Relaxed structures from a DFT study of the reaction Si-N + CH3OH → Si-OCH3 + H-N of one molecule with one Si-N bond in amorphous SiBCN with 8% H (modelled as Si28B24N54C8H10)

They can include metastable forms, forms that only their symmetry keeps from distorting, and reference structures, such as a clean host or a free molecule. Many lattices were held, and may come from another functional. Learned potentials proposed many of the starting structures, and made any amorphous part.

A cell of the film with the gas or its products, at a minimum along the reaction's path (24 B, 9 C, 14 H, 54 N, 1 O and 28 Si atoms), relaxed in r2SCAN+rVV10:
130
Lattice="10.8446 0.0363 -0.2325 0.0377 11.1321 0.0623 -0.2344 0.0622 10.9848" pbc="T T T"
N 6.127 0.528 0.23
H 8.632 1.038 0.344
N 4.434 4.16 0.267
N 7.888 6.917 0.314
Si 3.245 2.907 0.54
B 2.068 7.263 0.497
N 3.953 1.355 0.552
N 8.252 1.903 0.719
C 7.204 4.132 0.706
N 3.479 7.747 0.677
B 5.67 4.639 1.018
H 0.086 7.653 1.114
N 1.036 8.006 1.221
C 1.201 11.114 1.2
B 6.098 9.094 1.455
Si 5.121 0.449 1.616
Si 7.146 6.766 1.837
N 5.617 5.804 1.902
N 4.959 9.877 1.916
Si 1.089 9.494 2.142
N 2.482 2.68 2.159
B 7.958 4.341 2.16
Si 1.455 1.314 2.282
Si 7.643 1.719 2.335
Si 3.81 8.592 2.258
N 6.843 8.352 2.443
N 8.469 0.312 2.743
N 8.108 5.687 2.714
N 5.979 1.267 2.816
H 2.588 5.247 2.979
N 2.549 9.409 3.017
N 8.248 3.217 3.055
N 10.695 9.743 3.057
H 7.911 10.681 3.115
Si 9.997 0.153 3.414
N 3.385 4.802 3.433
Si 4.755 5.803 3.394
N 0.229 1.511 3.461
N 4.268 7.443 3.522
Si 3.145 3.146 3.752
B 6.586 8.396 3.879
Si 7.534 5.825 4.314
Si 5.223 0.968 4.393
B 2.684 10.034 4.37
C 3.496 0.187 4.636
B 0.516 2.372 4.622
N 4.58 2.638 4.637
N 5.914 5.169 4.581
N 7.267 7.452 4.683
N 5.579 9.105 4.683
Si 8.638 3.382 4.772
B 4.511 8.157 4.787
N 1.907 2.69 4.901
H 10.215 7.047 5.036
Si -0.069 9.301 5.015
N 8.776 5.079 5.18
C 9.87 10.927 5.23
N 9.93 7.97 5.346
N 6.546 0.061 5.386
N 10.274 2.792 5.381
N 7.171 2.883 5.507
Si 5.65 3.721 5.484
C 1.692 9.178 5.466
H 6.857 7.479 5.616
H 2.493 4.132 5.844
B 5.948 9.926 5.797
Si 2.638 1.361 5.907
N 3.831 7.943 6.022
Si 8.262 10.902 6.014
B 2.386 7.936 6.157
H 7.233 2.224 6.27
N 2.755 4.953 6.397
B 8.954 8.029 6.378
N 1.259 0.439 6.483
Si 10.426 1.018 6.523
B 8.801 5.392 6.582
B 1.854 10.215 6.613
N 8.29 9.289 6.739
Si 10.548 3.624 7.141
N 4.959 3.881 7.121
B 1.705 5.641 7.112
N 8.614 6.738 7.094
N 8.708 0.968 7.15
N 5.739 9.484 7.221
N 8.972 4.185 7.407
B 3.761 4.697 7.395
N 1.977 7.076 7.355
Si 4.199 8.853 7.464
N 2.964 10.042 7.518
B 4.769 2.515 7.645
H 5.567 0.681 7.702
C 3.265 1.878 7.684
N 5.912 1.635 7.812
N 0.755 4.862 7.942
H 0.714 8.253 7.897
O 0.152 9.057 8.041
N 0.157 2.152 8.075
Si 7.27 9.364 8.065
Si 7.558 1.356 8.4
B 8.037 6.708 8.408
B 3.067 6.834 8.381
Si 3.16 0.194 8.498
B 8.221 4.102 8.634
Si 1.691 2.138 8.829
C 3.351 5.332 8.847
N 3.906 7.904 8.858
N 7.548 7.95 9.02
N 7.825 5.422 9.082
N 7.37 10.793 9.087
N 7.871 2.855 9.358
C -0.105 9.162 9.426
H 10.144 10.1 9.369
N 1.797 0.533 9.543
Si 1.71 4.896 9.501
N 4.503 11.05 9.547
H 10.178 8.329 9.563
H 0.831 9.226 9.993
B 4.279 5.133 10.098
Si 6.043 10.51 10.126
N 1.845 3.267 10.176
N 5.341 6.111 10.235
Si 4.564 7.689 10.44
B 7.176 7.997 10.409
Si 6.981 5.611 10.52
B 4.604 0.84 10.569
N 1.316 6.166 10.671
B 1.422 0.246 10.804
B 7.577 2.966 10.831
H 0.305 6.141 10.832
C 5.986 8.86 10.887

A cell of the film with the gas or its products, at a minimum along the reaction's path (24 B, 9 C, 14 H, 54 N, 1 O and 28 Si atoms), relaxed in r2SCAN+rVV10:
130
Lattice="10.8446 0.0363 -0.2325 0.0377 11.1321 0.0623 -0.2344 0.0622 10.9848" pbc="T T T"
N 6.268 0.449 0.046
H 8.883 1.078 0.058
N 4.511 4.107 0.077
N 7.957 6.841 0.097
B 2.134 7.219 0.284
H 8.196 10.313 0.328
N 4.137 1.344 0.411
Si 3.334 2.863 0.366
H 9.951 10.464 0.418
N 8.483 1.875 0.537
C 7.278 4.092 0.461
N 3.556 7.664 0.495
B 5.758 4.595 0.798
H 0.161 7.663 0.872
N 1.112 8.017 0.968
C 9.052 10.179 0.97
C 1.345 11.056 1.039
B 6.164 9.003 1.237
H 9.116 9.153 1.317
Si 5.213 0.325 1.396
Si 7.224 6.728 1.624
N 5.714 5.753 1.692
N 5.021 9.782 1.691
B 8.023 4.41 1.877
N 2.572 2.611 1.974
Si 1.198 9.446 1.996
Si 1.526 1.265 2.101
Si 3.891 8.485 2.073
O 8.863 11.046 2.104
Si 8.052 1.7 2.201
N 6.921 8.302 2.235
N 8.244 5.724 2.48
N 6.277 0.853 2.707
N 8.257 3.337 2.738
H 2.696 5.177 2.847
N 2.664 9.33 2.856
H 6.769 11.06 2.893
N 3.514 4.718 3.247
Si 4.88 5.727 3.199
N -0.003 9.668 3.175
N 0.384 1.403 3.337
N 4.368 7.36 3.336
Si 10.012 0.125 3.357
Si 3.28 3.06 3.547
B 6.717 8.314 3.684
N 8.715 1.354 3.786
Si 7.702 5.726 4.097
B 2.818 9.924 4.222
H 7.969 0.838 4.253
Si 5.316 0.851 4.312
N 4.782 2.549 4.309
N 6.044 5.119 4.367
C 3.639 0.08 4.511
B 0.676 2.287 4.484
Si 8.73 3.103 4.463
N 7.423 7.373 4.472
N 5.702 9.01 4.499
B 4.629 8.058 4.607
N 2.086 2.588 4.723
H 10.408 6.902 4.94
Si 0.09 9.174 4.855
N 8.886 4.893 4.961
C 10.05 10.718 5.148
N 10.117 7.832 5.229
N 10.469 2.716 5.251
Si 5.771 3.674 5.264
C 1.84 9.068 5.304
N 6.76 11.051 5.33
N 7.254 2.859 5.357
H 7.018 7.391 5.407
H 2.546 4.041 5.641
B 6.085 9.797 5.633
Si 2.752 1.27 5.75
N 3.957 7.834 5.845
Si 8.46 10.727 5.942
H 7.236 2.074 5.992
B 2.504 7.826 6
N 2.8 4.868 6.191
B 9.094 7.868 6.214
N 1.393 0.339 6.32
Si 10.559 0.949 6.35
B 8.891 5.226 6.351
B 2.02 10.127 6.413
N 8.469 9.136 6.638
Si 10.657 3.525 6.95
N 5.005 3.795 6.872
B 1.772 5.562 6.931
N 8.694 6.589 6.874
N 8.841 0.871 6.989
N 5.864 9.35 7.041
N 9.078 4.059 7.229
B 3.814 4.61 7.177
N 2.079 6.981 7.17
Si 4.316 8.736 7.286
N 3.101 9.954 7.344
B 4.862 2.445 7.436
H 5.658 0.611 7.521
C 3.365 1.801 7.514
N 6.011 1.564 7.605
N 0.839 4.776 7.777
N 0.265 2.059 7.922
Si 7.38 9.245 7.899
Si 7.659 1.282 8.197
B 8.118 6.586 8.183
B 3.131 6.744 8.191
Si 3.259 0.12 8.317
B 8.309 3.999 8.433
C 3.429 5.237 8.645
Si 1.787 2.06 8.665
N 3.979 7.816 8.676
N 7.641 7.832 8.82
N 7.881 5.316 8.856
N 7.451 10.704 8.878
N 7.956 2.759 9.183
Si 1.786 4.826 9.315
N 1.9 0.436 9.371
N 4.604 11.037 9.377
B 4.352 5.058 9.892
Si 6.118 10.431 9.911
N 1.939 3.187 10.009
N 5.408 6.042 10.032
Si 4.628 7.606 10.247
B 7.247 7.906 10.193
Si 7.045 5.546 10.284
B 4.758 0.828 10.387
N 1.388 6.107 10.48
B 1.533 0.16 10.632
H 0.369 6.121 10.58
B 7.693 2.916 10.658
C 6.053 8.777 10.668

A cell of the film after the reaction (24 B, 9 C, 14 H, 54 N, 1 O and 28 Si atoms), relaxed in r2SCAN+rVV10:
130
Lattice="10.8446 0.0363 -0.2325 0.0377 11.1321 0.0623 -0.2344 0.0622 10.9848" pbc="T T T"
N 6.295 0.465 0.028
H 8.942 1.085 0.011
N 4.53 4.103 0.087
N 7.979 6.836 0.099
B 2.177 7.233 0.299
H 8.236 10.334 0.294
N 4.143 1.332 0.395
Si 3.354 2.853 0.368
H 9.988 10.459 0.427
N 8.535 1.868 0.508
C 7.301 4.08 0.463
N 3.598 7.698 0.507
B 5.779 4.594 0.799
H 0.199 7.665 0.881
N 1.149 8.022 0.978
C 9.074 10.183 0.954
C 1.362 11.06 1.042
B 6.223 9.025 1.263
H 9.116 9.156 1.301
Si 5.275 0.364 1.4
Si 7.248 6.717 1.628
N 5.735 5.745 1.701
N 5.104 9.828 1.75
B 8.068 4.389 1.872
N 2.602 2.602 1.988
Si 1.228 9.453 2
Si 1.544 1.264 2.107
Si 3.943 8.519 2.088
O 8.872 11.045 2.092
Si 8.116 1.659 2.173
N 6.96 8.289 2.245
N 8.261 5.705 2.481
N 6.2 1.227 2.631
H 5.874 2.205 2.6
N 8.342 3.308 2.713
H 2.719 5.171 2.821
N 2.7 9.352 2.856
Si 4.895 5.729 3.203
N 0.017 9.662 3.172
N 0.395 1.396 3.339
N 3.526 4.722 3.252
N 4.389 7.364 3.34
Si 10.027 0.113 3.36
Si 3.279 3.069 3.574
B 6.752 8.307 3.691
N 8.716 1.325 3.785
Si 7.719 5.71 4.097
H 7.949 0.784 4.191
B 2.845 9.928 4.228
Si 5.346 0.84 4.32
N 4.754 2.554 4.39
N 6.056 5.107 4.37
C 3.667 0.075 4.524
B 0.68 2.278 4.489
Si 8.746 3.081 4.455
N 7.447 7.356 4.476
N 5.732 8.986 4.511
B 4.654 8.047 4.619
N 2.083 2.587 4.734
H 10.427 6.896 4.942
Si 0.113 9.166 4.854
N 8.898 4.877 4.962
C 10.073 10.708 5.15
N 10.136 7.827 5.228
N 10.473 2.701 5.255
N 7.261 2.85 5.342
Si 5.78 3.679 5.299
C 1.862 9.064 5.303
N 6.758 11.059 5.285
H 7.034 7.369 5.407
B 6.094 9.8 5.624
H 2.576 4.031 5.672
Si 2.775 1.273 5.753
H 7.238 2.043 5.949
N 3.978 7.831 5.855
Si 8.474 10.727 5.921
B 2.526 7.824 6.007
N 2.832 4.864 6.209
B 9.101 7.864 6.202
N 1.411 0.339 6.317
Si 10.574 0.945 6.348
B 8.905 5.221 6.348
B 2.035 10.126 6.413
N 8.467 9.134 6.617
N 5.037 3.803 6.915
B 1.799 5.559 6.944
N 8.704 6.586 6.87
N 8.846 0.868 6.972
Si 10.672 3.521 6.955
N 5.874 9.377 7.04
N 9.095 4.059 7.23
B 3.842 4.615 7.206
N 2.104 6.98 7.181
Si 4.335 8.743 7.291
N 3.109 9.95 7.35
H 5.668 0.6 7.511
C 3.381 1.801 7.522
B 4.878 2.443 7.452
N 6.021 1.553 7.598
N 0.861 4.771 7.785
N 0.276 2.053 7.926
Si 7.393 9.248 7.892
Si 7.67 1.28 8.187
B 8.128 6.586 8.18
B 3.157 6.751 8.204
Si 3.274 0.115 8.321
B 8.319 3.998 8.428
Si 1.8 2.059 8.67
C 3.448 5.245 8.664
N 4.012 7.822 8.684
N 7.652 7.835 8.818
N 7.89 5.316 8.853
N 7.474 10.705 8.873
N 7.965 2.758 9.169
Si 1.807 4.828 9.329
N 1.914 0.433 9.373
N 4.62 11.017 9.377
B 4.37 5.062 9.908
Si 6.144 10.434 9.911
N 1.954 3.187 10.016
N 5.427 6.044 10.051
B 7.272 7.908 10.199
Si 7.066 5.541 10.287
Si 4.663 7.62 10.259
B 4.767 0.816 10.381
N 1.431 6.11 10.505
B 1.553 0.161 10.636
B 7.718 2.908 10.647
H 0.415 6.114 10.634
C 6.088 8.789 10.688

A cell of the film with the gas or its products, at a minimum along the reaction's path (24 B, 9 C, 14 H, 54 N, 1 O and 28 Si atoms), relaxed in r2SCAN+rVV10:
130
Lattice="11.104 -0.0794 -0.009 -0.0814 11.1302 0.3757 -0.0096 0.3697 10.8631" pbc="T T T"
N 6.173 5.438 0.247
Si 6.011 3.759 0.278
H 8.676 5.726 0.261
N 10.889 7.28 0.336
C 2.45 7.569 0.476
N 3.83 10.18 0.51
N 9.124 9.094 0.627
B 8.057 8.083 0.667
N 10.828 3.246 0.824
N 2.247 4.811 0.801
H 6.222 5.773 1.217
Si 5.69 8.329 1.247
N 10.978 10.443 1.181
B 2.196 6.175 1.268
B 9.509 10.285 1.332
C 2.174 1.741 1.404
Si 3.949 2.301 1.407
B 4.815 10.832 1.415
Si 1.346 3.41 1.478
Si 2.924 9.037 1.597
N 8.951 0.127 1.812
N 7.179 7.547 1.75
N 4.637 0.823 1.865
N 6.1 3.321 1.914
Si 10.726 6.503 1.871
C 6.007 10.014 1.885
B 10.015 3.6 1.991
N 9.665 4.992 2.275
N 1.289 6.392 2.409
B 0.481 10.012 2.375
C 4.296 8.225 2.494
N 1.926 10.038 2.638
B 5.07 4.239 2.68
N 3.894 3.415 2.781
Si 2.11 0.557 2.858
N 9.917 7.524 2.869
Si 7.363 10.743 2.864
B 6.974 2.801 2.955
N 5.286 5.513 3.084
B 5.04 9.448 3.09
N 9.93 2.578 3.154
B 8.507 5.058 3.245
Si 10.034 0.173 3.295
N 1.165 3.409 3.298
B 0.214 2.317 3.39
B 9.573 8.822 3.357
N 0.513 0.968 3.532
N 10.636 9.73 3.473
Si 4.936 0.691 3.595
C 6.775 1.223 3.573
N 7.829 3.811 3.582
Si 7.329 7.483 3.565
Si 4.464 6.823 3.696
B 1.513 6.574 3.812
C 8.126 9.108 3.86
Si 2.795 2.962 3.988
B 9.837 6.618 3.99
N 3.231 1.228 4.088
N 8.427 6.194 4.171
N 4.911 10.109 4.388
N 2.851 6.547 4.513
N 5.871 7.556 4.539
N 8.936 0.11 4.647
Si 9.108 3.101 4.588
C 0.159 6.374 4.64
B 7.826 1.107 4.732
H 5.908 4.04 4.951
Si 0.643 4.563 5.136
B 8.115 9.963 5.125
N 2.328 3.887 5.366
Si 5.644 8.949 5.521
N 8.115 2.172 5.644
N 10.255 3.798 5.662
N 5.896 3.546 5.849
Si 2.867 5.437 5.86
N 7.099 9.715 6.112
H 0.749 9.198 6.156
B 7.273 3.186 6.256
Si 0.153 6.928 6.437
H 8.95 6.559 6.514
N 4.339 5.396 6.648
N 1.216 5.545 6.769
N 4.768 8.31 6.843
B 5.072 4.096 6.87
N 0.692 8.532 6.93
H 7.059 10.249 6.977
N 9.745 6.232 7.078
Si 9.639 4.444 7.201
N 7.952 3.992 7.276
H 4.083 8.909 7.308
Si 4.824 6.747 7.606
H 4.584 1.078 7.862
B 1.037 4.826 8.084
N 5.333 3.581 8.191
N 10.882 4.099 8.438
N 6.24 6.237 8.436
Si 6.892 4.538 8.572
H 8.918 6.202 8.554
Si 1.132 8.973 8.579
N 4.277 1.3 8.812
N 2.223 5.099 8.839
N 3.638 7.08 8.808
B 2.365 6.524 8.863
N 2.774 9.673 9.006
B 4.649 2.691 9.145
O 8.483 5.533 9.169
N 1.174 7.34 9.177
H 8.172 8.477 9.44
H 9.367 1.426 9.589
N 10.38 1.512 9.644
N 11.003 9.653 9.625
H 7.024 2.577 9.76
N 1.79 0.692 9.936
Si 11.013 3.109 9.938
Si 3.638 8.367 9.943
Si 3.173 11.139 9.883
N 7.178 3.55 10.029
Si 6.357 7.039 9.968
N 1.601 3.068 10.107
Si 2.778 4.312 10.223
N 7.814 7.929 10.218
H 10.179 5.674 10.272
C 9.135 5.428 10.418
N 5.276 8.337 10.439
Si 0.138 11.292 10.398
C 4.349 3.404 10.583
B 1.092 7.64 10.596
H 8.965 4.414 10.738
B 10.296 8.889 10.741
B 1.901 1.842 10.801

A cell of the film after the reaction (24 B, 9 C, 14 H, 54 N, 1 O and 28 Si atoms), relaxed in r2SCAN+rVV10:
130
Lattice="11.104 -0.0794 -0.009 -0.0814 11.1302 0.3757 -0.0096 0.3697 10.8631" pbc="T T T"
Si 5.985 3.682 0.281
H 8.335 5.396 0.343
N 10.895 7.255 0.316
C 2.463 7.577 0.47
N 3.843 10.188 0.478
N 9.137 9.071 0.638
B 8.081 8.033 0.683
N 10.846 3.263 0.817
N 2.269 4.822 0.822
H 5.95 5.743 0.984
Si 5.715 8.315 1.24
N 10.976 10.473 1.164
B 2.209 6.189 1.281
B 9.507 10.29 1.311
C 2.159 1.731 1.416
Si 3.914 2.285 1.404
B 4.845 10.841 1.365
Si 1.361 3.419 1.484
Si 2.933 9.051 1.577
N 7.175 7.499 1.745
N 8.954 0.13 1.8
N 4.667 0.838 1.813
C 6.028 10.016 1.836
N 6.141 3.402 1.928
Si 10.729 6.496 1.864
B 10.032 3.614 1.987
N 9.669 4.998 2.257
B 0.48 10.017 2.349
N 1.294 6.403 2.416
C 4.304 8.241 2.475
N 1.925 10.042 2.617
B 5.086 4.261 2.675
N 3.927 3.398 2.781
Si 7.365 10.738 2.837
Si 2.101 0.548 2.868
N 9.927 7.507 2.876
B 6.995 2.826 2.951
N 5.263 5.546 3.05
B 5.043 9.478 3.027
N 9.954 2.595 3.144
B 8.512 5.066 3.236
Si 10.034 0.15 3.286
N 1.188 3.401 3.303
B 9.568 8.806 3.339
B 0.228 2.314 3.391
N 10.635 9.718 3.442
Si 4.947 0.717 3.538
N 0.507 0.96 3.547
C 6.782 1.238 3.533
N 7.853 3.815 3.589
Si 7.311 7.456 3.568
Si 4.449 6.845 3.686
B 1.516 6.561 3.826
C 8.112 9.086 3.836
Si 2.815 2.956 3.982
B 9.833 6.609 4.006
N 3.244 1.222 4.067
N 8.42 6.186 4.163
N 4.905 10.151 4.304
N 2.86 6.523 4.515
N 5.85 7.563 4.547
Si 9.143 3.117 4.58
B 7.839 1.089 4.673
C 0.162 6.36 4.657
H 5.971 3.953 5.044
N 8.839 11.201 4.996
B 8.074 9.936 5.1
Si 0.68 4.568 5.165
N 2.375 3.868 5.372
Si 5.564 9.002 5.448
N 8.164 2.134 5.583
N 10.279 3.816 5.677
Si 2.925 5.414 5.868
N 6.031 3.596 6.002
N 7.029 9.724 6.076
H 0.691 9.19 6.163
B 7.374 3.083 6.312
Si 0.154 6.904 6.45
N 4.479 8.431 6.622
N 4.401 5.444 6.686
N 1.278 5.533 6.768
N 0.676 8.524 6.938
H 6.99 10.277 6.929
B 5.247 4.238 7.01
N 9.788 6.196 7.114
H 3.797 9.042 7.071
Si 9.693 4.441 7.24
N 8.142 3.665 7.416
Si 4.758 6.962 7.481
H 7.14 6.828 7.634
H 4.661 1.122 7.866
H 9.447 6.643 7.963
B 1.091 4.836 8.097
N 6.285 6.866 8.179
N 5.524 3.684 8.356
N 10.942 4.096 8.462
Si 1.145 8.979 8.575
N 4.315 1.348 8.801
Si 7.202 3.921 8.802
N 3.686 7.124 8.798
H 9.683 1.475 8.887
N 2.278 5.121 8.852
B 2.415 6.548 8.863
N 2.781 9.698 8.994
B 4.717 2.694 9.222
O 8.086 5.299 9.208
N 1.211 7.348 9.169
H 8.24 8.425 9.475
N 10.375 1.533 9.632
N 11.01 9.658 9.624
N 1.805 0.705 9.931
Si 11.043 3.122 9.943
Si 6.381 7.076 9.873
Si 3.674 8.405 9.948
Si 3.188 11.166 9.861
N 1.628 3.085 10.128
Si 2.797 4.333 10.244
H 9.793 5.818 10.193
N 7.875 7.859 10.239
N 7.106 3.042 10.266
C 8.858 5.295 10.389
N 5.31 8.351 10.449
Si 0.145 11.306 10.384
C 4.324 3.38 10.609
B 1.109 7.633 10.588
H 9.055 4.273 10.684
B 10.304 8.879 10.74
B 1.918 1.849 10.804
H 7.874 2.624 10.784
N 6.013 5.744 10.883

A cell of the film after the gas was taken out (24 B, 8 C, 10 H, 54 N and 28 Si atoms), relaxed in r2SCAN+rVV10:
124
Lattice="11.104 -0.0794 -0.009 -0.0814 11.1302 0.3757 -0.0096 0.3697 10.8631" pbc="T T T"
Si 5.96 3.833 0.322
N 5.666 5.489 0.293
N 10.891 7.232 0.26
C 2.474 7.556 0.475
N 3.838 10.164 0.511
N 9.088 9.001 0.565
B 8.116 7.882 0.714
N 10.764 3.298 0.754
N 2.25 4.801 0.788
N 10.923 10.424 1.13
H 5.611 5.816 1.269
B 2.19 6.164 1.263
Si 5.721 8.36 1.259
B 9.451 10.226 1.274
C 2.135 1.742 1.385
Si 3.912 2.277 1.399
Si 1.303 3.417 1.425
B 4.806 10.827 1.427
Si 2.917 9.027 1.594
N 8.919 0.083 1.776
Si 10.679 6.479 1.804
N 7.148 7.527 1.792
N 4.604 0.812 1.878
N 6.104 3.347 1.929
B 9.942 3.636 1.922
C 5.995 10.027 1.918
N 9.572 5.018 2.181
B 0.449 10.01 2.325
N 1.253 6.379 2.386
C 4.296 8.224 2.494
N 1.893 10.048 2.593
B 5.048 4.218 2.72
Si 2.071 0.561 2.839
N 3.881 3.389 2.771
N 9.903 7.514 2.826
Si 7.347 10.747 2.882
B 6.962 2.818 2.974
N 9.898 2.627 3.11
B 5.025 9.448 3.109
N 1.14 3.416 3.25
B 8.467 5.082 3.208
N 5.245 5.484 3.159
Si 10.008 0.156 3.257
B 0.175 2.34 3.341
B 9.563 8.807 3.337
N 10.622 9.722 3.437
N 0.465 0.985 3.486
Si 4.903 0.695 3.609
C 6.752 1.243 3.597
N 7.81 3.834 3.595
Si 7.315 7.48 3.584
Si 4.446 6.83 3.711
B 1.486 6.584 3.792
C 8.126 9.1 3.873
Si 2.746 2.971 3.961
B 9.825 6.626 3.971
N 3.181 1.23 4.081
N 8.42 6.198 4.161
N 4.886 10.11 4.409
N 2.83 6.572 4.51
N 8.922 0.13 4.623
Si 9.108 3.143 4.575
C 0.143 6.401 4.635
N 5.857 7.563 4.552
B 7.822 1.136 4.743
H 5.987 4.114 4.988
B 8.11 9.976 5.122
Si 0.623 4.607 5.161
N 2.309 3.915 5.338
Si 5.646 8.955 5.535
N 8.141 2.201 5.662
N 10.235 3.843 5.674
N 5.96 3.613 5.884
Si 2.865 5.459 5.857
H 0.784 9.215 6.139
N 7.096 9.735 6.112
B 7.326 3.215 6.306
Si 0.136 6.958 6.445
N 4.338 5.399 6.672
N 1.207 5.566 6.768
B 5.07 4.099 6.869
H 8.907 6.739 6.869
N 4.812 8.299 6.877
N 0.718 8.553 6.914
H 7.07 10.239 6.994
N 9.771 6.273 7.15
Si 9.646 4.534 7.223
N 7.989 4.009 7.378
H 4.147 8.897 7.373
Si 4.887 6.739 7.638
H 4.578 1.041 7.852
B 1.043 4.86 8.094
N 5.329 3.54 8.198
N 10.878 4.14 8.447
Si 6.778 4.492 8.549
N 6.321 6.201 8.492
Si 1.174 8.97 8.562
N 4.278 1.267 8.802
H 9.711 1.454 8.806
N 2.259 5.099 8.822
B 2.433 6.524 8.865
N 3.719 7.064 8.854
N 2.814 9.661 9.005
N 1.242 7.343 9.147
B 4.652 2.632 9.164
N 10.36 1.526 9.588
H 8.539 7.614 9.586
N 11.018 9.646 9.589
N 1.789 0.678 9.933
Si 10.988 3.136 9.909
Si 3.175 11.122 9.888
Si 3.717 8.377 9.966
N 1.583 3.081 10.106
H 7.744 3.062 10.097
N 7.286 3.974 10.11
Si 6.353 6.957 10.079
Si 2.796 4.303 10.214
N 7.97 7.422 10.408
N 5.399 8.41 10.416
Si 0.122 11.29 10.359
C 4.363 3.342 10.579
B 1.121 7.616 10.565
B 10.296 8.854 10.682
B 1.887 1.841 10.78

A cell of the film with the gas or its products, at a minimum along the reaction's path (24 B, 9 C, 14 H, 54 N, 1 O and 28 Si atoms), relaxed in r2SCAN+rVV10:
130
Lattice="10.8707 -0.2289 -0.0519 -0.2231 10.5665 0.1916 -0.0563 0.1841 11.2328" pbc="T T T"
H 7.225 0.272 0.128
H 8.983 4.395 0.123
N 0.064 0.299 0.498
H 10.503 6.822 0.48
Si 5.068 7.229 0.498
H 1.308 6.437 0.59
N 2.331 1.182 0.672
N 3.377 4.443 0.671
Si 8.567 2.257 0.839
H 2.638 3.759 0.77
N 9.285 3.805 0.901
B 0.945 1.322 1.032
N 6.759 7.488 1.035
N 8.788 9.01 1.125
B 9.458 10.331 1.248
Si 5.761 3.127 1.575
N 9.082 0.866 1.745
N 7.049 2.078 1.71
N 3.93 6.947 1.687
N 4.262 10.272 1.751
Si 3.355 0.967 2.021
N 0.671 2.245 2.082
Si 3.999 5.248 2.094
B 9.389 4.402 2.224
Si 7.166 6.089 2.265
Si 7.651 8.574 2.387
C 5.86 4.749 2.512
N 4.412 2.318 2.554
N 8.764 5.61 2.6
Si 7.713 0.957 2.797
N 6.834 9.934 2.95
B 0.564 3.29 3.07
B 0.715 1.224 3.175
N 10.132 3.671 3.232
Si 3.291 7.301 3.229
Si 5.132 9.798 3.177
H 0.987 7.669 3.336
N 2.886 5.531 3.41
C 2.139 0.628 3.469
N 1.861 8.156 3.548
C 7.436 7.322 3.674
N 4.622 8.308 3.839
N 10.561 1.024 4.127
N 7.986 1.912 4.231
Si 4.83 1.967 4.248
B 8.592 6.227 4.152
N 5.276 0.353 4.251
Si 9.588 2.5 4.341
C 1.566 3.287 4.335
B 2.4 1.992 4.368
B 2.567 4.526 4.488
Si 6.302 4.638 4.473
Si 1.666 9.539 4.532
Si 5.915 7.534 4.676
N 5.295 5.969 4.932
N 9.827 6.753 4.901
N 7.901 5.119 5.026
H 10.481 5.975 5.021
N 0.044 9.613 5.186
B 0.187 0.455 5.311
N 3.475 1.91 5.344
C 5.843 3.029 5.331
B 7.18 2.154 5.448
H 5.123 10.453 5.351
B 0.738 2.689 5.728
N 3.345 4.638 5.673
B 4.115 5.888 5.719
N 10.251 2.963 5.882
Si 10.256 8.038 5.974
N 2.618 9.517 5.976
Si 2.918 0.599 6.336
N 6.17 8.2 6.297
C 1.057 1.249 6.444
B 8.023 5.274 6.496
N 7.834 1.586 6.618
Si 4.381 3.592 6.552
B 7.569 7.837 6.648
C 3.777 6.903 6.815
N 8.735 8.697 6.755
N 0.767 7.679 6.987
B 5.119 7.643 7.121
Si 2.462 8.143 7.063
Si 9.177 2.671 7.154
N 7.724 6.515 7.254
N 8.208 4.095 7.361
H 0.598 6.781 7.446
N 5.302 4.817 7.498
N 4.026 0.351 7.647
B 7.284 1.275 7.912
N 3.627 2.911 7.994
B 4.361 5.867 8.13
Si 0.423 0.872 8.201
Si 6.695 4.113 8.206
Si 8.673 9.388 8.371
N 10.006 1.865 8.521
N 8.068 0.284 8.646
Si 4.643 1.655 8.598
N 5.277 7.293 8.596
C 6.358 2.296 8.676
N 3.011 8.731 8.695
B 2.83 10.202 8.737
N 10.271 9.744 8.757
Si 7.063 6.798 8.852
B 3.021 3.817 8.97
N 1.912 0.444 9.1
B 8.847 1.366 9.325
N 3.466 5.187 9.258
B 4.256 8.244 9.309
H -0.017 9.269 9.271
N 7.874 8.208 9.528
N 7.039 5.231 9.562
N 2.123 3.107 9.84
N 4.267 1.02 10.191
B 6.801 2.564 10.161
H 1.71 8.273 10.154
Si 2.584 1.489 10.268
H 0.265 6.394 10.346
N 8.16 2.11 10.418
H 1.592 3.649 10.513
B 6.077 4.909 10.585
B 3.815 5.227 10.672
O 0.905 8.36 10.706
N 4.524 8.667 10.665
N 5.998 3.53 11.038
N 5.104 5.904 10.998
Si 7.516 8.839 11.121
C 0.486 7.077 11.179
N 6.45 10.201 11.221
Si 4.751 10.295 11.312
H 0.246 10.298 11.403
